formula  space group  system  method  result
Ti3CuAl2  P2/m  +2% biaxial strain in the (001) plane  MACE-MPA-0 (machine-learned potential)  strain energy per atom 9.490 meV per atom; ⟨σ∥⟩ (tension positive) 4.709 GPa
GeSc2SeTe3  Imm2, #44  (100)-plane biaxial strain: +1.5%  MACE-MPA-0 (machine-learned potential)  strain energy per atom 3.304 meV per atom; ⟨σ∥⟩ (tension positive) 1.186 GPa
Ti2NbTa2C5  R3m, #160  -2% strain applied along the [1-100] axis  PET-OMat-S (machine-learned potential)  strain energy per atom 5.795 meV per atom; applied uniaxial stress (σ > 0 for tension) -8.560 GPa
cubic strontium titanate  Pm-3m, #221  (110)-plane biaxial strain: +0.8%  PET-OMAD-S (machine-learned potential)  strain energy per atom 1.676 meV per atom; ⟨σ∥⟩ (tension positive) 2.801 GPa
AgCuHgI4  P222, #16  (001)-plane biaxial strain: +2%  PET-MAD-S 1.6 (machine-learned potential)  strain energy per atom 1.920 meV per atom; ⟨σ∥⟩ (tension positive) 0.422 GPa
demicheleite-(Cl) (BiSCl)  Pnma  +1% uniaxial strain along [010]  PET-MAD-S 1.6+D3(BJ) (machine-learned potential)  strain energy per atom 0.416 meV per atom; applied uniaxial stress (σ > 0 for tension) 0.533 GPa
ordered Sc0.75In0.25N  R-3m, #166  -3% strain applied along the [0001] axis  PET-OMAD-S+D3(BJ) (machine-learned potential)  strain energy per atom 10.81 meV per atom; applied uniaxial stress (σ > 0 for tension) -10.11 GPa
WMo2  Fmmm, #69  uniaxial ε_[001] = +4.5%, ε⊥ = 0  PET-OMat-S (machine-learned potential)  strain energy per atom 38.33 meV per atom; applied uniaxial stress (σ > 0 for tension) 16.32 GPa